First-principles data

reaction ScCp2Cl* → ScCp2* + Cl* on Al/Sc-terminated Al3Sc(111) / rev-vdW-DF2 / Sc–Cl distance in the transition state, breaking bond 3.58 Å / ν_imag of the transition state (magnitude, slab frozen) 30 cm⁻¹ / transition-state net Bader charge of the adsorbate -0.45 e / zero-point energy correction to the forward activation energy -0.03 eV
amorphous InGaZnO₄ surface bearing 6.9 OH groups per nm², reaction O-Ti(NMe2)3* + H2O → O-Ti(NMe2)2(OH)* + HNMe2 (co-reactant's ligand exchange; following O-H* + Ti(NMe2)4 → O-Ti(NMe2)3* + HNMe2; the grafted Ti is bonded to two O of the surface), 1.16 nm² cell / rev-vdW-DF2//r²SCAN+rVV10 (remark: not checked against measurements; one patch of a glass that a learned potential made) / adsorption energy before reaction (negative if bound) -0.92 eV / reaction energy with both reactants and products at infinite separation -0.05 eV / E_rxn at the most stable site found (separated products vs. separated reactants) -0.59 eV / reaction energy excluding product desorption (separated reactants to adsorbed products) -0.48 eV / E_des of the gaseous product 0.43 eV
the transition state of the gas-phase protolysis CoCp2 + CH3OH → Co(CH3O)Cp + CpH, doublet path / ωB97X-D3(BJ) / imaginary frequency magnitude 939 cm⁻¹ / overall charge on the first reactant's atoms by Hirshfeld (stockholder) partitioning 0.08 e / net spin population on the first reactant fragment 0.99
gaseous RhFCl, name: chlorofluororhodium / ωB97M-V//ωB97X-D3(BJ) / multiplicity of the electronic ground state 4
freestanding (101)-oriented ZrO₂ thin film 8 cation layers thick, cut from the ferroelectric orthorhombic Pca2_1 phase, polar axis c, with 3 × (O added as a peroxide) on each face per 37 Å² cell / one-shot HSE06 on r²SCAN+rVV10 orbitals and geometries (remark: not checked against measurements; the k-mesh can miss a band edge) / surface ionization energy at the positive end of the polarization 6.18 eV / ionization energy of the negative polar surface 8.13 eV / EA (positive polar face) 3.06 eV / E_vac − E_CBM at the negative polar face 5.01 eV / calculated bandgap energy (counting any surface states) 3.12 eV
a free-standing (011) film of 8 cation layers cut from polar orthorhombic (Pca21) HfO2, polar axis c, with 3 × (O replaced by 2 F) on each face per 37 Å² cell / r²SCAN+rVV10 (remark: not checked against measurements) / E(parent bulk) − E(monoclinic P21/c bulk) 44.8 meV per cation / ΔE_vac (P+ surface minus P− surface) -1.15 eV
pre-reactive complex of H₂O and Si(O)(OSiH₃)₂ leading to Si(OH)₂(OSiH₃)₂ in the gas phase, singlet; second reactant: a molecular model of a silanone, which is an Si=O; surface modeled: silica / ωB97M-V//ωB97X-D3(BJ) (remark: not checked against measurements) / ΔH_298 with respect to the isolated reactants -89.1 kJ/mol
the reaction AlClF2* → AlF2* + Cl* on Al/Rh-terminated RhAl(110) / harmonic transition-state theory on RPBE//rev-vdW-DF2 / log10 of the forward rate coefficient in s⁻¹ at 200 °C 10.0 / log10 of the forward rate coefficient in s⁻¹ at 300 °C 10.4 / log10 of the forward rate coefficient in s⁻¹ at 400 °C 10.7 / lg(k_rev/s⁻¹) at 300 °C, site-normalised, unit coverages 9.8 / log₁₀ of the surface reaction probability per collision from the gas phase at 300 °C 0.0
zinc-blende SiGe (F-43m), vacancy of Si next to interstitial H, an ordered alloy, in its lowest form at each charge / hybrid DFT (HSE06) (remark: not checked against measurements) / (+/0) thermodynamic transition level above the valence band edge 0.14 eV / dε(+1/0)/dP, referenced to the VBM -27 meV/GPa / pressure coefficient of the depth of the (+1/0) charge transition level below the conduction band edge 10 meV/GPa
clean ruthenium (0001) surface, reaction [C4H9S]* + Ru(C6H6)(chd) → [C4H9S]Ru(C6H6)* + chd (Ru(C6H6)(chd) = (benzene)(1,3-cyclohexadiene)ruthenium) at a full inhibitor layer of butanethiol (bound by BuSH → C4H9S* + ½ H2; 5.7 per nm²), 1.57 nm² cell / rev-vdW-DF2//r²SCAN+rVV10 (remark: not checked against measurements; from a constrained structure, not a true saddle) / transition-state level, with the zero of energy at the separated reactants 6.83 eV / activation barrier relative to the adsorbed state 7.32 eV
H-adsorbed monolayer MoS₂ at a coverage of 2.9 H nm⁻², 1.40 nm² cell / r²SCAN+rVV10 / mean QTAIM (Bader) atomic charge of added H bonded to 3 Mo -0.30 e / average H-Mo distance for added H with 3 bonded Mo neighbors 1.903 Å
gas-phase reaction Cu(nacnac)(C2H4) → Cu(nacnac) + C2H4, nacnac: N,N'-dimethyl-2,4-pentanediiminato / a collision-limit estimate on PBE0-D3(BJ) (remark: not checked against measurements) / log10 of an upper bound on the high-pressure rate constant in s⁻¹ at 200 °C 3.3 / log10 of an upper bound on the high-pressure rate constant in s⁻¹ at 300 °C 5.9 / log10 of an upper bound on the high-pressure rate constant in s⁻¹ at 400 °C 7.8
monoclinic calcium antimonide (CaSb₂) (P2₁/m), r2SCAN structure, axes b < a < c / r²SCAN+SOC + Boltzmann transport with a constant mean free path (remark: the same calculation in r2SCAN missed its lab check; without dispersion, so weakly bound layers or chains may lie too far apart; a component's sign depends on the scattering that is assumed; so anisotropic that a polycrystal's value can lie far from the mean) / directional mean of the ordinary Hall coefficient for ω_cτ ≪ 1 at 295 K (R_H < 0 for electrons) 10.2 ×10⁻¹⁰ m³/C
near-interface interstitial H atom in the Al₂O₃-on-GaN(0001) stack, 3.5 Å into the GaN from interface 2, the N face, (000-1), of GaN against Al2O3, bonded to 1 N at charge +1, bonded to 3 Ga at charge -1 / hybrid DFT (HSE06) (remark: one site in one model; its depth differs with its charge; this method missed its lab check; includes rebonding) / ΔQ between the relaxed geometries of charge states +1 and -1 6.0 amu^½ Å
Si-doped polar orthorhombic ZrO₂ (Pca2₁) with Si on 6.25% of cation sites, clamped to the polar phase's (001) plane at -1% biaxial strain, in its own lowest orientation, one quasi-random Zr30Si2O64 cell / r²SCAN+rVV10 (remark: not checked against measurements) / total energy relative to the ferroelectric orthorhombic (Pca2_1) film 0.0 meV per formula unit
amorphous Si₂₈B₆P₄O₇₅ (BPSG, 3 B : 2 P : 14 Si), one CO2 molecule / transition-state theory on r²SCAN+rVV10 (remark: not checked against measurements; the glass is a bond-switching model; may hold only below about 10^4 Pa; uncertain by an order of magnitude or more; a real film may be far more permeable) / log10 of the permeation coefficient in mol/(m·s·Pa) (low-pressure limit, 25 °C, median of 5 cells) -29.6
gaseous FeI2(CO)3, name: tricarbonyldiiodoiron / binary-encounter-Bethe (BEB) theory on Hartree-Fock orbitals with an ωB97M-V threshold (remark: not checked against measurements; Hartree-Fock's electronic state may differ from DFT's; a ground state's spin is unsure) / 70 eV total electron ionisation (EI) cross-section 20.1 Å² / 100 eV total electron ionisation (EI) cross-section 19.5 Å² / 200 eV total electron ionisation (EI) cross-section 15.6 Å² / 500 eV total electron ionisation (EI) cross-section 9.39 Å² / 1000 eV total electron ionisation (EI) cross-section 5.78 Å²
3C-SiC (F-43m) with Te on 6.25% of the Si sites (3.0×10²¹ cm⁻³), periodic array of neutral dopants, at the undoped r2SCAN lattice, no spin-orbit coupling / DFT (r2SCAN) (remark: not checked against measurements) / zone-folding-corrected Fermi velocity ratio v_F(doped)/v_F(undoped band) 0.95 / unfolded spectral weight at the Fermi level 93 % / Te contribution to the band at the Fermi level 22 % / host band weight on the substitution site before doping (at the Fermi surface) 4.9 %
an O vacancy near the interface of amorphous SiO2 on amorphous InGaZnO4, 6.4 Å into the amorphous InGaZnO4 from interface 1, total charge +2, reaction: H in the O vacancy + H on a nearby anion → the vacancy + H2 / HISS + transition-state theory with a kT/h prefactor (remark: one path at one site in one model; not checked against measurements) / log10 of the ZPE-corrected reverse rate constant in s⁻¹ at 125 °C 7.5 / log10 of the ZPE-corrected reverse rate constant in s⁻¹ at 400 °C 10.0
gas-phase reaction LaMe3 → LaMe2 + Me / a collision-limit estimate on ωB97M-V//PBE0-D3(BJ) (remark: not checked against measurements) / log10 of an upper bound on the high-pressure rate constant in s⁻¹ at 200 °C -12.3 / log10 of an upper bound on the high-pressure rate constant in s⁻¹ at 300 °C -7.1 / log10 of an upper bound on the high-pressure rate constant in s⁻¹ at 400 °C -3.4
3C-SiC, N-B pair (N(C)–B(C)), in its lowest form at each charge / DFT (r2SCAN) (remark: not checked against measurements) / lowest principal value of the elastic dipole tensor for q = +1, E_F = E_VBM (positive = expansive) -2.6 eV / middle eigenvalue of the elastic dipole tensor, charge state +1, E_F at the valence band maximum (positive for lattice expansion) 5.7 eV / largest principal value of the elastic dipole tensor in charge state +1 with the Fermi level at the VBM (positive for lattice expansion) 5.9 eV
Ti-doped polar orthorhombic Hf₀.₅Zr₀.₅O₂ (Pca2₁) with Ti on 6.25% of cation sites, clamped to the polar phase's (001) plane at +2% biaxial strain, in its own lowest orientation, one quasi-random Hf15Zr15Ti2O64 cell / HSE06 on r²SCAN+rVV10 geometries (remark: not checked against measurements) / calculated bandgap energy (counting any defect levels) 4.75 eV
gas-phase dissociative electron attachment e⁻ + GaMe3(OH2) → GaMe3⁻ + H2O / B2GP-PLYP-D3(BJ)//ωB97X-D3(BJ) (remark: not checked against measurements) / thermodynamic threshold energy at 0 K 0.56 eV
the third intermediate in the aqueous cleavage of the Si-O bond of Si(OH)F2-OSiH3 (a cluster model of SiO2) by water, 3 further explicit waters, in pure water, associative path; at this point: adduct / B3LYP-D4/C-PCM / internuclear distance of the scissile Si–O bond to the leaving group 1.865 Å
aqueous cleavage of the Ge-Ge bond of GeH2(GeH3)-GeH3 (a cluster model of germanium) by HO2⁻ (keeping its O-O bond), 3 further explicit waters, etchant at 1 mol/L, direct path with no adduct / LC-ωPBE-D3(BJ)/SMD//B3LYP-D4 (remark: this method missed its lab check) / Gibbs free energy of the reactant complex relative to the separated reactants at 25 °C 17.5 kJ/mol / Gibbs free energy of the intermediate (bond cleaved, new group on the central atom) relative to the separated reactants at 25 °C 108.0 kJ/mol / Gibbs free energy of the second transition state (H transfer) relative to the separated reactants at 25 °C 115.6 kJ/mol / product-complex free energy at 25 °C, referenced to the free reactants 38.2 kJ/mol
reaction MoCp(CO)2* → MoCp(CO)* + CO* on Mo(111) / optB88-vdW//rev-vdW-DF2 (remark: the same calculation in rev-vdW-DF2 missed its lab check; the saddle has no imaginary mode on a rigid slab) / forward activation barrier from the adsorbed reactant 0.27 eV
dissociative (e,2e) ionization of gas-phase BH₂(NCO) to NCO⁺ and neutral BH₂ / CCSD(T)//ωB97X-D3(BJ) (remark: not checked against measurements) / thermodynamic threshold energy at 0 K 17.55 eV
a Ge dangling bond (backed by three Si) near the interface of SiO2 on relaxed Si0.75Ge0.25(001), 0.5 Å into the Si0.75Ge0.25 from interface 2, total charge +1, reaction: Ge-H + H in a bond of the channel → bare Ge + H2 / hybrid DFT (HSE06) (remark: one path at one site in one model; the reactants have a lower arrangement; this method missed its lab check) / initial state energy (E_IS) with respect to the isolated neutral DB, gaseous H₂ and a hole at the Si₀.₇₅Ge₀.₂₅ valence band edge 0.10 eV
single Cr atom on unsupported graphene with a six-carbon pore, one hexagon in size, whose 6 pore-edge atoms are substituted by O, where it lands, in a periodic sheet of 66 atoms / r²SCAN+rVV10 / Φ (atom side) 4.03 eV
amorphous oxide with a metal composition of In:Ga:Zn = 3:1:2, Ga atom (bonded to 5 O; to 4 O without the defect; 3.03 Å from the defect) at an O vacancy holding two H (charge 0; as two H on metals; the missing O was bonded to 2 In, 1 Ga and 1 Zn; nearest metals In at 2.1 Å, In at 2.1 Å, Ga at 2.3 Å, Zn at 2.8 Å and Ga at 3.3 Å) / LAK on r²SCAN geometries (remark: such values missed their lab check; a learned potential made the glass; includes a lasting rearrangement of the glass) / ⁷¹Ga quadrupolar coupling constant C_Q 22.6 MHz
gas-phase dissociative ionization e⁻ + InEt3 → InEt2 + C2H5⁺ + 2 e⁻ / ωB97M-V//ωB97X-D3(BJ) (remark: not checked against measurements) / thermodynamic threshold energy at 0 K 10.46 eV
gas-phase reaction NiCl2 → NiCl + Cl / a collision-limit estimate on CCSD(T)//PBE0-D3(BJ) with Lindemann falloff (remark: not checked against measurements; the program warned about an electronic state; a large T1 diagnostic) / lg(k_upper / s⁻¹) at 300 °C, 100 Pa of N₂ -22.3